Calculated properties

crystal  space group  method  maximum static nonlinear optical coefficient d over all directions for parallel polarisations [pm/V]  d_powder(ω = 0) [pm/V]
NaPbZrVO₆  #160  r²SCAN, static, by perturbation theory  30.91  16.99